{"compound": "ordered Al1.5Ga0.5NP", "space_group": "No. 6", "method": "PBEsol", "bulk elastic modulus [GPa]": 117}
{"compound": "BaSc2ZrO6", "space_group": "Pmc21", "method": "MACE-MPA-0 (machine-learned potential)", "bulk elastic modulus [GPa]": 149}
{"compound": "La5YTa2O14", "space_group": "No. 12", "method": "MACE-MPA-0 (machine-learned potential)", "bulk elastic modulus [GPa]": 126}
{"compound": "SnSiC2", "space_group": "P3m1", "method": "PET-OMat-S (machine-learned potential)", "bulk elastic modulus [GPa]": 157}
{"compound": "SnSi6C7", "space_group": "No. 160", "method": "PET-OMAD-S (machine-learned potential)", "bulk elastic modulus [GPa]": 198}
{"compound": "delta-TiN", "observed": "bulk modulus 318 GPa (rock-salt)", "method": "r2SCAN+rVV10", "bulk elastic modulus [GPa]": 302}
{"compound": "Hg5ZnSe3Te3", "space_group": "No. 8", "method": "Stillinger-Weber (force field)", "bulk elastic modulus [GPa]": 50}
{"compound": "ordered Ga0.5Al1.5BN3", "space_group": "No. 8", "method": "PET-OMAD-S+D3(BJ) (machine-learned potential)", "bulk elastic modulus [GPa]": 239}